Within optB88-vdW, InAlAsSb [R3m] (remark: doubtful) is found to have a density of states within about 0.2 eV of the Fermi energy of 0.037 states/eV per atom.

Nb2SC MAX phase [P63/mmc] was studied in DFT-PBEsol, where its density of states within about 0.2 eV of the Fermi energy equals 0.408 states/eV per atom.

InGa2P2Sb [P3m1] was studied in revPBE, where its density of states within about 0.2 eV of the Fermi energy equals 0.141 states/eV per atom.

AgCuNiSn [Pmn2<sub>1</sub>] was studied in DFT-PBEsol, where its density of states within about 0.2 eV of the Fermi energy equals 0.423 states/eV per atom.

the (010) α-titanium monoxide surface (slab thickness = 8.2 Å) was studied in DFT-r2SCAN, where its density of states within about 0.2 eV of the Fermi energy equals 0.353 states/eV per atom.

the (11-20) AlN<sub>2</sub>Ti surface [P3m1] (slab thickness = 7.9 Å) was studied in DFT-r2SCAN, where its density of states within about 0.2 eV of the Fermi energy equals 0.401 states/eV per atom.

the (111) alpha′-Ag<sub>3</sub>In surface [Pm-3m] (slab thickness = 9.6 Å) was studied in DFT-PBEsol (remark: doubtful), where its density of states within about 0.2 eV of the Fermi energy equals 0.404 states/eV per atom.

the (11-20) WC-type molybdenum mononitride surface (slab thickness = 10.1 Å) was studied in PBE+rVV10L, where its density of states within about 0.2 eV of the Fermi energy equals 0.551 states/eV per atom.

Within DFT-r2SCAN, the (100) surface of PdNiGeSi [Pmn21] (10.0 Å film) (remark: doubtful) is found to have a density of states within about 0.2 eV of the Fermi energy of 0.342 states/eV per atom.

the (110) AgCuTi<sub>4</sub> surface [P4/mmm] (slab thickness = 8.2 Å) was studied in DFT-PBEsol, where its density of states within about 0.2 eV of the Fermi energy equals 1.447 states/eV per atom.

Ge<sub>2</sub>HfSi<sub>4</sub>Ta<sub>2</sub> [C222] was studied in DFT-PBEsol, where its density of states within about 0.2 eV of the Fermi energy equals 0.215 states/eV per atom, its G<sub>VRH</sub> equals 133.2 GPa and its VRH-averaged elastic modulus E equals 317.8 GPa.

Within DFT-PBE, the (100) surface of MoRuGe2 [P21] (9.8 Å film) is found to have a density of states within about 0.2 eV of the Fermi energy of 0.766 states/eV per atom.

Within DFT-r2SCAN, the (001) Al<sub>5</sub>Ni surface [P2/m] (slab thickness = 19.4 Å) (remark: doubtful: the cells may differ in a second way, such as a distortion that only some of them made, so their differences needn't come from the stated change) is found to have a density of states within about 0.2 eV of the Fermi energy of 0.375 states/eV per atom.

MoPt2-type Pt<sub>2</sub>V was studied in DFT-r2SCAN, where its density of states within about 0.2 eV of the Fermi energy equals 0.666 states/eV per atom and its mean carrier speed at the Fermi energy equals 4.813 10⁵ m/s.

Within DFT-PBE, the (11-20) Co<sub>2</sub>NiSi<sub>6</sub> surface [P-3m1] (slab thickness = 7.6 Å) is found to have a density of states within about 0.2 eV of the Fermi energy of 0.555 states/eV per atom.

L12 AlZr<sub>3</sub> was studied in DFT-r2SCAN, where its density of states within about 0.2 eV of the Fermi energy equals 0.686 states/eV per atom and its mean carrier speed at the Fermi energy equals 3.223 10⁵ m/s.

Within PBEsol+D3, SSnTe [P3m1] is found to have a density of states within about 0.2 eV of the Fermi energy of 0.318 states/eV per atom.

Within DFT-PBEsol, the (11-20) CGeSi<sub>2</sub> surface [P3m1] (slab thickness = 3.4 Å) is found to have a density of states within about 0.2 eV of the Fermi energy of 0.103 states/eV per atom.

TiMo3CN [Imm2] was studied in DFT-PBEsol, where its density of states within about 0.2 eV of the Fermi energy equals 0.477 states/eV per atom.

Within DFT-PBE, a (110) film of TaTiRu2 (about 9 Å thick, with Co for the outermost Ru) is found to have a density of states within about 0.2 eV of the Fermi energy of 0.779 states/eV per atom.

the (110) GeSiTi surface [F222] (slab thickness = 8.5 Å) was studied in vdW-DF-cx, where its density of states within about 0.2 eV of the Fermi energy equals 0.566 states/eV per atom.

Within DFT-PBE, NbPS [Immm] is found to have a density of states within about 0.2 eV of the Fermi energy of 0.612 states/eV per atom.

Within DFT-r2SCAN, the (110) surface plane of CrSi<sub>2</sub> (chromium disilicide) [I4/mmm] (slab thickness = 13.1 Å) (remark: doubtful) is found to have a density of states within about 0.2 eV of the Fermi energy of 0.471 states/eV per atom.

the (110) IrNbTa<sub>2</sub> surface [Fm-3m] (slab thickness = 9.0 Å) was studied in DFT-r2SCAN, where its density of states within about 0.2 eV of the Fermi energy equals 0.703 states/eV per atom.